DFT results

Si dangling bond (backed by two N and one O) with P in place of the Si near the interface of SiO2 on Si3N4, 0.7 angstroms inside the Si₃N₄ (amorphous) from interface 2 | HISS (remark: one site in one model; shallow levels aren't counted; the defect moves or rebonds away from this site) | equilibrium charge state for E_F = E_VBM of a-Si₃N₄ 2 e | q at E_F = E_CBM of amorphous Si₃N₄ -2 e